Simulation summary

NbPd [C2/m], (100) surface, 9.1 Å film by PET-MAD-S 1.6 (machine-learned potential) => γ_surf 2.07 J/m^2
Ni₂AgIn [P6̄m2], substitutional copper impurity at the silver site (site 2 of 3), 1 in every 9 substituted by GGA-PBEsol => substitution energy E_sub 0.19 eV
GaAl5N5P [Cm] by HSE => calculated widest band gap in the vicinity of the Fermi level 1.560 eV, calculated E_gap (HOMO-LUMO) 1.560 eV
cubic elpasolite Cs₂KInCl₆, substitutional cadmium impurity at the indium site, 1 in every 4 substituted by r²SCAN => total spin moment ms of the cell 0.996 μ_B, maximum local spin moment 0.125 μ_B
Nb₄N₅ [I4/m] by r²SCAN => D(E) averaged from about 0.4 eV below to about 0.4 eV above EF 0.223 states/eV per atom
Heusler MnIr₂Ga, substitutional copper impurity at the manganese site, 1 in every 8 substituted by r²SCAN => D(E) averaged from about 0.4 eV below to about 0.4 eV above EF 0.521 states/eV per atom, spin polarisation near the Fermi level 64.00 %, total spin moment ms of the cell 29.68 μ_B, maximum local spin moment 3.774 μ_B
Cs₂NbClI₅ [I4mm], neutral missing chlorine atom, 36-atom host supercell, chemical potentials taken from the elemental phases by r2SCAN+SOC (remark: doubtful: it includes the strain energy of another functional's geometry) => defect formation energy 2.85 eV
Pt3Al [P4/mbm], Rh substituting for Al, 1 in 8 by HSE => D(E) averaged from about 0.4 eV below to about 0.4 eV above EF 0.609 states/eV per atom